Within r²SCAN+rVV10, one Ne atom in hydrogenated amorphous SiC with 42 atomic percent hydrogen (simulated as Si40C44H60) (most stable location in one simulation box, center-to-nearest-atom distance in undisturbed glass: 2.41 Å, shortest contact: Ne···H 2.45 Å) (remark: not checked against measurements; the glass is a bond-switching model) is found to have an incorporation energy E_inc (free-gas reference, negative means bound) of -0.13 eV and a vibrational zero-point contribution to the solution energy E_sol of 0.01 eV.
the gas-phase DEA channel BCl(NH3) + e⁻ → BCl⁻ + NH3 was studied in r²SCAN-D4//ωB97X-D3(BJ) (remark: not checked against measurements), where its thermochemical reaction threshold ΔE(0 K) equals 0.15 eV.